Calculated properties

## orthorhombic YF3 [Pnma, orthorhombic], silicon at the fluorine position, occupying the 4c position, with site-to-neighbor distances to 3 Y and 8 F averaging 2.63 Å
HSE06 results
remark: this charge state isn't settled
shortest Si–F bond length, q = +5: 1.67 Å
Δr(Si) from the lattice site, q = +5: 1.84 Å
shortest Si–F bond length, q = +3: 1.74 Å
Δr(Si) from the lattice site, q = +3: 1.50 Å
shortest Si–F bond length, q = +1: 1.83 Å
Δr(Si) from the lattice site, q = +1: 0.86 Å